We ran RPBE on the Si vacancy on Si/W-terminated C11b WSi2(103) (ideal cut) (remark: the same calculation in r2SCAN missed its lab check on pure metals' adatoms; this ideal face wouldn't be stable in equilibrium; may not be converged with the cell's size) and found that its diffusion activation energy Q = E<sub>f</sub> + E<sub>m</sub> along [010], stoichiometric crystal at 300 °C is 2.02 eV and its sum of formation and migration energies for diffusion across [010], stoichiometric composition at 300 °C is 2.73 eV.